Simulation summary

## intermetallic YPt$_2$Cu$_2$ [I4/mmm]
PBEsol results
elastic constant C33: 230.3 GPa
elastic constant C44: 37.21 GPa
Poisson's ratio (Hill average): 0.385
longitudinal speed of sound in a polycrystal: 4.023 km/s
transverse speed of sound in a polycrystal: 1.737 km/s
elastic Debye temperature: 227.9 K

## ordered Mg$_{0.2}$Cd$_{0.8}$O [I$\bar{4}$]
PBEsol results
elastic constant C33: 122.4 GPa
elastic constant C44: 35.85 GPa
Poisson's ratio (Hill average): 0.409
longitudinal speed of sound in a polycrystal: 4.760 km/s
transverse speed of sound in a polycrystal: 1.871 km/s
elastic Debye temperature: 254.4 K

## intermetallic Ti$_4$FeRh [P4/mmm]
PBEsol results
elastic constant C33: 252.4 GPa
elastic constant C44: 75.07 GPa
Poisson's ratio (Hill average): 0.302
longitudinal speed of sound in a polycrystal: 6.370 km/s
transverse speed of sound in a polycrystal: 3.392 km/s
elastic Debye temperature: 465.3 K

## barium scandium arsenide (BaScAs) [P4/nmm]
PBEsol results
elastic constant C33: 21.59 GPa
elastic constant C44: 6.15 GPa
Poisson's ratio (Hill average): 0.262
longitudinal speed of sound in a polycrystal: 3.051 km/s
transverse speed of sound in a polycrystal: 1.734 km/s
elastic Debye temperature: 181.2 K

## intermetallic CaZn$_2$Al$_2$ [I4/mmm]
r2SCAN results
elastic constant C33: 118.1 GPa
elastic constant C44: 48.10 GPa
Poisson's ratio (Hill average): 0.230
longitudinal speed of sound in a polycrystal: 5.737 km/s
transverse speed of sound in a polycrystal: 3.397 km/s
elastic Debye temperature: 419.9 K

## zirconium tantalum tungsten carbide (ZrTa$_2$WC$_4$) [R3m]
PBEsol results
elastic constant C33: 562.8 GPa
elastic constant C44: 258.6 GPa
Poisson's ratio (Hill average): 0.230
longitudinal speed of sound in a polycrystal: 6.928 km/s
transverse speed of sound in a polycrystal: 4.102 km/s
elastic Debye temperature: 606.1 K

## In$_2$GaAs$_2$Sb [P$\bar{3}$m1]
PBEsol results
elastic constant C33: 92.41 GPa
elastic constant C44: 38.81 GPa
Poisson's ratio (Hill average): 0.334
longitudinal speed of sound in a polycrystal: 3.806 km/s
transverse speed of sound in a polycrystal: 1.900 km/s
elastic Debye temperature: 223.8 K

## Li$_2$BaGeO$_4$ [I$\bar{4}$2m]
PBEsol results
elastic constant C33: 115.3 GPa
elastic constant C44: 30.21 GPa
Poisson's ratio (Hill average): 0.314
longitudinal speed of sound in a polycrystal: 5.289 km/s
transverse speed of sound in a polycrystal: 2.755 km/s
elastic Debye temperature: 392.2 K